First-principles data

crystal & space group & case & functional & remark & result \\
\hline
p(2×1)-O/W(110) (0.5 ML, threefold hollow) & - & surface W atom (bonded to O and 10 W, and to N of the adsorbate; 1.1 Å below the adsorbate-free surface's top heavy atom) beside the adsorbed product of the step NH3 → NH2* + H* (NH3 dissociates at a bond to H), 0.88 nm⁻² coverage & RPBE ΔSCF on r²SCAN+rVV10 geometries & its lab check passed, but had no case like this; the product may have lower forms & W 4f7/2 binding energy (referenced to the Fermi level, calibrated to one measured line) 31.66 eV; XPS chemical shift of W 4f7/2 from the substrate component 0.27 eV \\
4H-carborundum & P6₃mc, hexagonal & pair made of P on the C site and Cl on the C site, lowest formation energy configuration for each q & DD-r²SCAN & not checked against measurements & lowest eigenvalue of the elastic dipole tensor in charge state 0 (positive for lattice expansion) 34.6 eV; second-largest principal component of the elastic dipole tensor for charge state 0 (positive if the defect expands the lattice) 35.6 eV; maximum eigenvalue of the elastic dipole tensor P_ij for q = 0 (positive = expansive) 44.3 eV \\
hydrogen atom on iridium (111) at a Me-amd precoverage of 2.5 per nm² & - & 1.61 nm² cell, Me-amd: N,N'-dimethylacetamidinate & r²SCAN+rVV10//rev-vdW-DF2 & the same calculation in rev-vdW-DF2 missed its lab check on clean surfaces & reaction energy of formation from gaseous H₂ -0.61 eV \\
zero-bias junction of FE Hf₀.₅Zr₀.₅O₂(001) (Pca2_1) with Ti-terminated TiN(111) on both sides & - & 8 cation planes thick, ordered alloy, rock-salt TiN strained to fit the film, single domain, polarization counted from cubic fluorite, with Al in place of all the outermost cations and 1/2 O removed for each outermost cation at its top interface, polarized toward the top interface, at the interface that the polarization points toward & r²SCAN+rVV10 & not checked against measurements; an interface reacted & areal density of O(film)–Ti(electrode) contacts 11.4 per nm²; min. contact length (film O to electrode Ti) 2.05 Å; interatomic distance averaged over O(film)···Ti(electrode) contacts 2.10 Å; areal density of Al(film)–Ti(electrode) contacts 18.9 per nm²; min. contact length (film Al to electrode Ti) 2.68 Å; interatomic distance averaged over Al(film)···Ti(electrode) contacts 2.98 Å \\
cyclo[C(CH₃)(SiI₃)CHCHCHCH]* → (MeCp)* + SiI₃* on the Si-terminated ZrSi₂(021) surface (axes c < a < b) & - & - & rev-vdW-DF2 & this method missed its lab check & transition-state energy relative to the adsorbed reactant 0.98 eV; E_a,app (from the gas-phase reactant) -0.28 eV \\
ordered Mg₀.₁₂₅Zn₀.₈₇₅Se & F-43m, cubic & C on the Se site, site 16e of an ordered alloy, neighbours 3×Zn and 1×Mg, ⟨d⟩ = 2.47 Å & HSE06 & a charge may not be stable & most positive thermodynamically stable charge state 2 e \\
a Ga vacancy with added 2 H near the interface of Al2O3 on GaN(0001) & - & 0.8 Å into the GaN from interface 1, the Ga face, (0001), of GaN against Al2O3 & HISS & one site in one model; includes a wider rearrangement of the stack; not checked against measurements & E_bind (positive = bound) referenced to 2 H atoms in vacuum, E_F = E_C of GaN 6.57 eV \\
ZrCl₄ on Ge(111) whose top Ge atoms each carry one H & - & undissociated, 0.80 molecules/nm² & ωB97M-V//r²SCAN+rVV10 & not checked against measurements & E_ads (negative for stable adsorption) -0.50 eV \\
monoclinic zirconium(IV) oxide & - & pair made of Nb on the Zr site and Mg on the Zr site, charge -2, spin 1/2, about C1 symmetry, nucleus: Zr with 7 O at 2.06 to 2.28 Å, 3.44 Å from the atom with the most spin & HSE06 & hardly checked against measurements for such a metal; the isotropic part lacks core polarization & Zr-91 spin-dipolar hyperfine constant A_dip (A∥ = A_iso + 2A_dip) 0.50 MHz \\
H interstitial defect near the SiO₂–GaN(1-100) interface & - & 1.3 Å into GaN off interface 2, relaxed to 1 N bond(s) at charge +1 and to 3 Ga bond(s) at charge -1 & HSE06 & one site in one model; a metastable level; the H stays a proton, with its electrons on the stack's own atoms; this method missed its lab check & ε(+1/0) − E_VBM, GaN 3.11 eV; trap level (+1/0) below E_C of GaN 0.10 eV; defect level (+1/0) above E_V of a-SiO₂ 4.38 eV; E_C − E_t (+1/0, a-SiO₂) 3.09 eV \\
oxygen vacancy near the a-La₂O₃/a-HfO₂ interface & - & at a depth of 5.2 Å in amorphous HfO₂ from interface 2, 3-fold coordinated by Hf & TASK & one site in one model; the glass itself may hold the carrier; the same calculation in HSE06 missed its lab check & defect level (-1/-2) above E_V of a-La₂O₃ 3.89 eV \\
non-crystalline In–Ga–Zn oxide with [In]:[Ga]:[Zn] = 2:1:3 & - & In atom (neighbours O at 2.10, 2.16, 2.19 and 2.20 Å; H at 1.80 Å; nearest metal Zn at 3.10 Å; 1.8 Å from the defect) at an O vacancy with one H 3.7 Å away (charge +1; as H on metal; the missing O was bonded to 3 In and 2 Zn; the metals nearest to the vacant site are Zn at 2.2 Å, In at 2.2 Å, In at 2.3 Å, In at 2.5 Å and Zn at 2.5 Å) & r2SCAN & not checked against measurements; a learned potential made the glass; without the cell's charged background, about 0.2 eV higher per unit of positive charge; with the core hole its sign may differ & In 1s BE shift (initial state only) vs. mean In BE of the defect-free film 0.16 eV; In 1s binding energy shift in the initial-state approximation, relative to the same atom without the defect 0.07 eV \\
amorphous Ga-Zn oxide (Ga:Zn = 1:1) & - & O atom (bonded to 1 Ga and 3 Zn; 3.13 Å from the defect) at an O vacancy holding one H (charge +1; as H on metal; the missing O was bonded to 1 Ga and 3 Zn; nearest metals Zn at 1.9 Å, Zn at 1.9 Å, Ga at 2.0 Å, Zn at 2.4 Å and Zn at 3.7 Å) & HSE06 on r²SCAN geometries & such values missed their lab check; a learned potential made the glass & ¹⁷O quadrupolar coupling constant C_Q 1.42 MHz \\
wurtzite GaN & P63mc & Al on Ga's site next to Mn on Ga's site, charge 0, spin 2, about Cs symmetry, nucleus: Ga with 4 N at 1.92 to 1.95 Å, 3.22 Å from the atom with the most spin, mean of 2 alike & HSE06 & - & ⁶⁹Ga quadrupole coupling constant 3.07 MHz; quadrupole asymmetry parameter 0.38; Voronoi spin population of the atom 0.012 electrons; spin-up minus spin-down s occupation in the atom's PAW sphere 0.003 electrons; p contribution to the site's PAW-sphere spin magnetisation 0.005 electrons; integrated d spin density inside the atomic PAW sphere 0.003 electrons \\
molybdenum & Im-3m, cubic & random substitution of molybdenum by zinc, c = 12.0/100 per lattice site & r²SCAN on PBEsol geometries & - & approximate Mo share of the projected DOS at the Fermi level 97 %; approximate Zn share of the projected DOS at the Fermi level 3 % \\
Si dangling bond back-bonded to three O atoms near the SiO₂/Si(110) interface & - & 4.3 Å into the amorphous SiO2 from interface 2, total charge 0, reaction: Si-H + H2O → Si-OH + H2 & RPBE & one path at one site in one model; may include a change elsewhere in the stack; the reactants have a lower arrangement; not checked against measurements & activation energy of the forward reaction 0.79 eV; reaction energy -1.20 eV \\